(101) surface of α-cristobalite SiO2 with 4.9 Q³ silanols/nm², band of the Si-O stretch of OH bonded to Ru and Si (one mode per cell) at the reacting site before the step O-Ru(EtCp)* + N2H4 → O-Ru(NHNH2)* + EtCpH (earlier: Ru(EtCp)(dmpd) binds at O-H and loses dmpd as Hdmpd; dmpd = 2,4-dimethylpentadienyl), slab model with a cell area of 1.6 nm² | r2SCAN+rVV10 | average interatomic distance in the bonds that stretch: 1.658 Å | bond-parallel Cartesian force constant k_∥ between the two bonded atoms: 21.2 eV/Å² | fraction of the band's vibrational character from the assigned motion: 76 %
(2×1) Si(001) with H termination everywhere else, band of the antisymmetric Si-H stretch of SiH3 bonded to C (mixed with the antisymmetric Si-H stretch of SiH3 bonded to Si; one mode per cell) at the reacting site after the step Si2H6(g) → SiH3* + SiH3* (at the two atoms of one dimer (bare Si and bare C)), slab model with a cell area of 2.4 nm² | DFT-PBEsol (remark: the product may have lower forms) | average interatomic distance in the bonds that stretch: 1.500 Å
(0001) surface of β-Si3N4 bearing 6.0 NH2 and 6.0 NH per square nanometer, band of the Si-N stretch of NH2 bonded to Hf and Si (4 modes per cell) at the reacting site before the step N-H* + N-HfCl3* → (N)2HfCl2* + HCl (earlier: HfCl4 binds at N-H and loses Cl as HCl), slab model with a cell area of 1.5 nm² | r2SCAN+rVV10 | average interatomic distance in the bonds that stretch: 1.758 Å | bond-parallel Cartesian force constant k_∥ between the two bonded atoms: 16.5 eV/Å² | fraction of the band's vibrational character from the assigned motion: 67 %
amorphous InGaZnO4 with 6.9 OH per nm², band of the O-H stretch of hydrogen-bonded OH bonded to two Zn (one mode per cell) at the reacting site before the step O-SiH2(NEt2)* + H2O → O-SiH2(OH)* + HNEt2 (earlier: SiH2(NEt2)2 binds at O-H and loses NEt2 as HNEt2), 1.2 nm² cell | rev-vdW-DF2 (remark: one small patch, and a learned potential made the glass) | average interatomic distance in the bonds that stretch: 0.985 Å
one-third dissociated H2S monolayer on zinc-blende ZnS(110) (one molecule per surface Zn, fragments SH and H), band of the S-H stretch of weakly hydrogen-bonded SH bonded to Zn (one mode per cell), slab model with a cell area of 1.2 nm² | r2SCAN+rVV10 | average interatomic distance in the bonds that stretch: 1.349 Å | bond-parallel Cartesian force constant k_∥ between the two bonded atoms: 23.6 eV/Å² | length of the H···S hydrogen bond: 2.54 Å